Computed values

Calculations on a cadmium-on-indium substitution (site 1 of 2) in 3R-InSe (1/14 substitution) with LDA yield a theoretical HOMO-LUMO gap of 0.000 eV. Calculations on guanajuatite (Bi2Se3) with MACE-MPA-0 (machine-learned potential) yield a ΔH_f of -0.4 eV per atom. In experiments on Bi2Se3 (R-3m), the formation enthalpy is -33.9 kcal/mol (298 K, free-energy function of solid estimated, Knudsen effusion). With GGA-PBE, we obtain for Ge5Si [Imm2, No. 44] an atomic volume of 23 Å³/atom. Calculations on a (010)-oriented surface of TlYGe [Cmcm, No. 63] (5.2-Å-thick slab) with GGA-PBE yield a surface energy σ of 0.9 J m-2.